Calculated properties

| Formula | Space group | Case | Functional | Remark | Highest stable charge [e] | Lowest stable charge [e] |
|---|---|---|---|---|---|---|
| MgZn$_{7}$Se$_{8}$ | F$\bar{4}$3m | sodium-on-zinc substitution, site 24g of an ordered alloy, 4 Se neighbours, ⟨d⟩ = 2.46 Å | HSE06 | a lower state may be missing; a further charge may be stable; not checked against measurements | 0.00 | -1 |